Computed values

When Ti2Cu2Au [P4/mbm] is calculated with r2SCAN, the principal component of the electric field gradient at the titanium site is -2.91 ×10²¹ V/m², the EFG asymmetry parameter η at the Ti site is 0.88, the magnitude of the Ti quadrupole coupling constant is 17.4 MHz, the highest ν_NQR(Ti) is 3.41 MHz, the principal component of the electric field gradient at the copper site is 2.21 ×10²¹ V/m² and the EFG asymmetry parameter η at the Cu site is 0.48. We ran r2SCAN on Pt3Pd3Mn2 [Pmmm] and found that its principal component of the electric field gradient at the manganese site is -0.73 ×10²¹ V/m², its EFG asymmetry parameter η at the Mn site is 0.73, its magnitude of the Mn quadrupole coupling constant is 5.80 MHz and its highest ν_NQR(Mn) is 1.60 MHz. When CaSnF6 [R-3] is calculated with r2SCAN, the principal component of the electric field gradient at the fluorine site is 11.8 ×10²¹ V/m² and the EFG asymmetry parameter η at the F site is 0.05. When Co3NiAgO8 [C2/m] is calculated with r2SCAN+U, the principal component of the electric field gradient at the silver site is -2.71 ×10²¹ V/m², the EFG asymmetry parameter η at the Ag site is 0.80, the principal component of the electric field gradient at the nickel site is 1.01 ×10²¹ V/m², the EFG asymmetry parameter η at the Ni site is 0.15, the magnitude of the Ni quadrupole coupling constant is 3.94 MHz and the highest ν_NQR(Ni) is 1.98 MHz.